Computed values

A (001) film of AgBS2 (≈9-Å-thick layer with the outermost S substituted by O, indices in the ordered crystal's lattice basis) was studied in hybrid DFT (HSE06), where its electron affinity χ equals 4.02 eV.

The (010) surface of BaAs3 [P21/c] (7.8 Å film) was studied in DFT (r2SCAN), where its electron affinity χ equals 3.84 eV.

A (101) slab of Ga2Te5 [I4/m] (10.3-Å-thick slab) was studied in rSCAN, where its electron affinity χ equals 4.30 eV.

A (11-20) slab of ScInS2 [P63/mmc] (3.7-Å-thick slab) was studied in DFT (r2SCAN), where its electron affinity χ equals 3.36 eV.

Within AM05, a (100) slab of K2CdSbH [P21/m] (14.1-Å-thick slab) is found to have an electron affinity χ of 0.42 eV.

A (100) film of BaZrN2 (~10 Å thick, outermost Ba replaced by Pb) was studied in vdW-DF3-opt1, where its electron affinity χ equals 2.95 eV.

The (10-11) surface of CoAs2O6 [P-31m] (6.1 Å film) was studied in DFT (r2SCAN) (remark: not the ground state), where its electron affinity χ equals 5.24 eV.

A (010) slab of NbVO5 [P21/m] (9.2-Å-thick slab) was studied in PBEsol+U, where its electron affinity χ equals 4.60 eV.

Within MS-B86bl, a sheet of In2SeS [P63mc] (2 layers) is found to have an electron affinity χ of 4.19 eV.

Within hybrid DFT (HSE06), a (11-20) slab of KCd2Zn2As3 [R-3m] (4.2-Å-thick slab) is found to have an electron affinity χ of 2.60 eV.

The (11-20) surface of Na2TiTeO6 [R-3] (10.8 Å film) was studied in r2SCAN+D3(BJ)-ATM, where its electron affinity χ equals 4.57 eV.

The (010) surface of BaSrZnP2 [Cmc21] (8.3 Å film) was studied in hybrid DFT (HSE06), where its electron affinity χ equals 1.27 eV.

Within DFT (r2SCAN), the point defect Te_Se in a sheet of Mg2SeI2 (1/9 substitution) is found to have an electron affinity χ of 3.28 eV.

The (010) surface of In4GaTe3Se2 [R3m] (4.2 Å film) was studied in hybrid DFT (HSE06) (remark: doubtful), where its electron affinity χ equals 4.28 eV.

The point defect V_Se^× (3-fold site) in a sheet of Mg2Al2S2Se3 (36-atom host supercell) was studied in HISS (remark: doubtful), where its electron affinity χ equals 4.36 eV.

Within DFT-PBEsol, a (11-20) film of FrZnBi (~9 Å thick, outermost Bi replaced by As) is found to have an electron affinity χ of 2.52 eV.